Calculated properties

Rb₂AgRhCl₆ (Fm3̄m), (110) surface plane, 7.0 Å thick film by r²SCAN => average nearest-neighbor distance 2.587 angstrom, distance between the top and bottom atomic planes of the slab 6.734 angstrom, shortest interatomic distance 2.307 angstrom